DFT results

α-quartz SiO<sub>2</sub>(10-10) with a vicinal silanol density of 7.6 nm⁻², band of the antisymmetric Si-O stretch of O bonded to two Si (one mode per cell) at the reacting site after the step O-H* + SiMe3(NMe2) → O-SiMe3* + HNMe2, 1.3 nm² surface cell | DFT (PBEsol) (remark: such values missed their lab check in r2SCAN+rVV10; the product may have lower forms) | ω<sub>harm</sub>: 981 1/cm